- the reaction Ir(EtCp)(CO)2* → Ir(CO)2* + (EtCp)* on Ir(111) precovered with 1.9 (EtCp) per nm², 1.61 nm² cell: harmonic transition-state theory on optB88-vdW//rev-vdW-DF2 (remark: the same calculation in rev-vdW-DF2 missed its lab check on clean surfaces' barriers; an adsorbate's ring lies on the surface, and has nearly left its metal; the barrier may be too high, as the path starts above the reactants' lowest state; may be too fast, as any rise to the separated fragments isn't counted) decadic logarithm of the forward rate coefficient in s⁻¹ at 200 °C 5.6, decadic logarithm of the forward rate coefficient in s⁻¹ at 300 °C 7.0, decadic logarithm of the forward rate coefficient in s⁻¹ at 400 °C 7.9
- H$_{2}$O$_{2}$* decomposition to OOH* + H* over Rh(111) in the presence of coadsorbed ethylcyclopentadienyl (EtCp) at 1.9 nm⁻², 1.57 nm² cell: harmonic transition-state theory on r2SCAN+rVV10//rev-vdW-DF2 (remark: the same calculation in rev-vdW-DF2 missed its lab check on clean surfaces' barriers; the slab's lower magnetic state isn't used; may be too fast, as any rise to the separated fragments isn't counted; a reactant or product has no intact minimum) decadic logarithm of the forward rate coefficient in s⁻¹ at 200 °C 8.7, decadic logarithm of the forward rate coefficient in s⁻¹ at 300 °C 9.4, decadic logarithm of the forward rate coefficient in s⁻¹ at 400 °C 9.9